Computed values

With hybrid DFT (HSE06), we obtain for MgSrSbCl in No. 166 (remark: or more) a m_h* in the heaviest direction (HSE06) of 50 m₀.